Simulation summary

formula	case	theory	remark	avg. reaction energy, zero to current coverage [eV]	average ΔE of reaction over the coverage range from 10.3 per nm² to the present coverage [eV]
initially clean Au(111) after adsorption of 13.7 Cl atoms per nm²	reaction 1/2 Cl2(g) → Cl(surface), 0.87 nm² slab cell	rev-vdW-DF2//r²SCAN+rVV10	r2SCAN+rVV10 missed its lab check; a rebuilt layer, which a real surface needn't reach	-0.73	-0.47